Computed values

When manganese disulfide (MnS2) [P-3m1, No. 164] is calculated with LDA (VWN), the magnetic moment is 0.95 μ_B/atom.